Computed values

Compound & Space group & Case & Theory & Density of states within about 0.4 eV of the Fermi level [states/eV per atom] \\
\hline
Al$_4$Zr$_3$C$_6$ & R-3m & - & OFR2 & 0.162 \\
Cu$_9$Ni$_2$Au & P4/mmm & at the lattice parameters of Pd$_9$Ni$_2$Au & LDA & 0.699 \\